{"formula": "isolated Co adatom on Al(111) with 25% Bi in the top layer", "xc": "r2SCAN+rVV10", "remark": "this method missed its lab check on metal adatoms; probably depends on the cell's size; the added element's arrangement is assumed; one such structure, met by chance", "adsorption energy from the free atom, once it has entered or rearranged the surface [eV]": -5.761}
{"formula": "Ti monomer on Au(100)", "xc": "r2SCAN+rVV10", "remark": "this method missed its lab check on metal adatoms; functionals disagree on its spin; one such structure, met by chance", "adsorption energy from the free atom, once it has entered or rearranged the surface [eV]": -5.157}
{"formula": "Sb/Zn(0001) (single adatom, B step, triangular microfacet)", "xc": "r2SCAN+rVV10", "remark": "not checked against measurements; probably depends on the cell's size; one such structure, met by chance", "adsorption energy from the free atom, once it has entered or rearranged the surface [eV]": -3.198}
{"formula": "single Hf adatom at a close-packed step of fcc Co(100)", "xc": "RPBE", "remark": "the same calculation in r2SCAN+rVV10 missed its lab check on metal adatoms; one such structure, met by chance", "adsorption energy from the free atom, once it has entered or rearranged the surface [eV]": -6.330}
{"formula": "a single Hf adatom at a B step (with a triangular microfacet) of Cu(111)", "xc": "r2SCAN+rVV10", "remark": "this method missed its lab check on metal adatoms; one such structure, met by chance", "adsorption energy from the free atom, once it has entered or rearranged the surface [eV]": -6.104}